Calculated properties

## Y2AsO (R-3m), (0001) surface
r²SCAN+rVV10 results
surface energy σ: 0.83 J/m²

## Pd3Te (I-4), (130) facet
r2SCAN results
remark: perhaps lowered by a distortion
surface energy σ: 0.78 J/m²